Simulation summary

Compound & System & Method & Surface energy σ [J/m^2] & experimental value \\
\hline
bcc Mo & (110) face & r²SCAN & 3.04 & Mo (bcc, Im-3m): mean surface energy = 2.2 J/m² \\